Simulation summary

With PBEsol+SOC, we obtain for the Hg_{Al} defect in Al2CoS4 (space group No. 141) (1 of 8 replaced) (remark: not the ground state; doubtful: the moment doesn't fit the electron count, so bands are partly filled on this k-mesh) a net spin moment of the cell of 11.4 μB, a largest spin moment on one atom of 2.184 μB and a largest orbital moment on one atom, in size of 0.173 μB.